Relaxed structures from a DFT study of the reaction AlI3* → AlI2* + I* on Al/Ni-terminated NiAl(110) precovered with 2.4 dmap per nm²

They can include metastable forms and reference structures, such as a clean host or a free molecule. Learned potentials proposed many of the starting structures, and made any amorphous part.

A slab (Al56C20H48N4Ni56O4), relaxed in rev-vdW-DF2 with the first 56 atoms held:
188
Lattice="14.112 0 0 -4.704 11.6418 0 0 0 25" pbc="T T F"
Ni 0 0 6
Ni 7.056 0 6
Al 4.704 0.832 6
Al 11.76 0.832 6
Ni 2.352 1.663 6
Ni 9.408 1.663 6
Al 0 2.495 6
Al 7.056 2.495 6
Ni 4.704 3.326 6
Ni 11.76 3.326 6
Al 2.352 4.158 6
Al 9.408 4.158 6
Ni 0 4.989 6
Ni 7.056 4.989 6
Al -2.352 5.821 6
Al 4.704 5.821 6
Ni 2.352 6.652 6
Ni 9.408 6.652 6
Al 0 7.484 6
Al 7.056 7.484 6
Ni -2.352 8.316 6
Ni 4.704 8.316 6
Al 2.352 9.147 6
Al 9.408 9.147 6
Ni 0 9.979 6
Ni 7.056 9.979 6
Al -2.352 10.81 6
Al 4.704 10.81 6
Ni 3.528 0 8.037
Ni 10.584 0 8.037
Al 1.176 0.832 8.037
Al 8.232 0.832 8.037
Ni 5.88 1.663 8.037
Ni 12.936 1.663 8.037
Al 3.528 2.495 8.037
Al 10.584 2.495 8.037
Ni 1.176 3.326 8.037
Ni 8.232 3.326 8.037
Al -1.176 4.158 8.037
Al 5.88 4.158 8.037
Ni 3.528 4.989 8.037
Ni 10.584 4.989 8.037
Al 1.176 5.821 8.037
Al 8.232 5.821 8.037
Ni -1.176 6.652 8.037
Ni 5.88 6.652 8.037
Al 3.528 7.484 8.037
Al 10.584 7.484 8.037
Ni 1.176 8.316 8.037
Ni 8.232 8.316 8.037
Al -1.176 9.147 8.037
Al 5.88 9.147 8.037
Ni -3.528 9.979 8.037
Ni 3.528 9.979 8.037
Al 1.176 10.81 8.037
Al 8.232 10.81 8.037
Ni 2.376 1.654 10.048
Ni 9.413 1.675 10.019
Al 0.017 2.496 10.048
Al 2.351 4.166 10.044
Ni 7.097 5.018 10.027
Al 4.709 5.824 10.035
Ni 2.351 6.655 10.021
Al 7.053 7.49 10.03
Ni 4.699 8.32 10.018
Al -2.376 10.795 9.999
Al 4.68 10.809 10.023
Ni 7.025 0.001 10.112
Ni 14.083 0 10.122
Al 4.708 0.822 10.085
Al 11.76 0.844 10.077
Al 7.056 2.494 10.058
Ni 4.685 3.297 10.105
Ni 11.785 3.345 10.122
Al 9.426 4.179 10.054
Ni -0.019 4.968 10.055
Al 11.757 5.822 10.05
Ni 9.403 6.669 10.081
Al -0.007 7.473 10.06
Ni -2.373 8.293 10.061
Al 2.343 9.148 10.06
Al 9.398 9.143 10.084
Ni 0.005 9.974 10.056
Ni 7.068 10.005 10.08
Ni 13.04 1.631 11.942
Ni 3.548 5.004 11.945
Ni 5.898 6.677 11.947
Ni -3.502 9.978 11.941
Ni -1.239 11.521 11.905
Ni 5.823 11.591 11.916
Ni 5.944 1.605 12.007
Ni 1.169 3.351 11.963
Ni 8.256 3.373 11.952
Al 5.915 4.206 12.045
Ni 10.593 5.064 11.963
Ni -1.218 6.604 11.977
Ni 1.185 8.307 11.978
Ni 8.185 8.26 11.953
Ni 3.522 9.972 11.961
Al 8.269 0.85 12.146
Al 1.196 5.832 12.115
Al -1.172 9.091 12.139
Al 5.858 9.127 12.136
Al 1.224 0.83 12.185
Al 3.485 2.517 12.234
Al 10.541 2.521 12.156
Al 3.53 7.482 12.168
Al 1.175 10.768 12.416
Al 8.21 5.801 12.507
Al 8.256 10.752 12.501
Al 10.57 7.505 12.571
Al -1.132 4.2 12.653
O 11.935 2.688 13.456
O 4.724 2.222 13.589
O 8.001 11.085 14.232
O 10.4 7.769 14.332
H 3.684 0.775 14.623
H 7.811 3.55 14.702
H 1.459 4.135 14.685
H 5.901 4.92 14.676
H 6.041 6.691 14.697
N 1.187 10.934 14.683
H 6.656 1.249 14.817
C 4.523 1.476 14.797
N 7.89 5.653 14.803
H 2.604 9.367 14.821
H -0.869 10.395 14.849
H 3.309 10.997 14.778
H 10.646 0.74 14.896
C 12.036 2.37 14.879
N -0.626 4.359 14.899
H 0.363 6.223 14.902
H -1.407 6.33 14.919
H 0.284 9.048 14.939
H 6.381 8.991 14.866
H 12.869 1.656 14.985
H 0.596 2.619 15.048
H 9.416 4.226 15.012
C 6.45 5.762 15.119
H 10.523 5.881 15.138
C 5.778 0.692 15.187
H 9.879 2.327 15.154
H 8.808 9.481 15.228
C 0.108 10.09 15.245
C 2.478 10.398 15.177
H -3.431 10.623 15.158
C 0.64 3.693 15.27
C 8.354 4.334 15.253
C -0.55 5.772 15.318
H 8.111 7.67 15.281
C 10.763 1.719 15.38
C 10.094 6.878 15.368
C 8.059 10.28 15.388
H 11.479 4.357 15.489
H 3.324 3.097 15.584
C 12.349 3.688 15.564
C 8.578 6.723 15.569
C 6.696 9.646 15.692
H 5.93 10.427 15.808
C 4.157 2.458 15.907
H 2.272 0.208 15.98
H 5.015 3.109 16.139
C -3.275 11.158 16.107
H 6.306 5.748 16.218
H 5.844 0.644 16.293
H 8.2 4.217 16.345
H 2.496 10.423 16.284
H 0.83 3.836 16.352
H -0.519 5.843 16.422
H 0.104 10.158 16.35
N 0.249 0.281 16.476
H 10.814 1.572 16.471
H -2.361 7.682 16.519
H 12.568 3.528 16.639
H 8.36 6.545 16.643
H 6.725 9.048 16.619
C 8.477 11.085 16.63
C 10.705 7.387 16.678
H 3.865 1.927 16.827
H 12.348 0.097 16.936
H -2.993 10.415 16.89
H 10.157 8.272 17.035
H 10.665 6.615 17.465
H 8.621 10.348 17.462
H 1.355 1.699 17.563
C 0.492 1.031 17.696
H -0.388 1.644 17.945
H 0.703 0.367 18.569
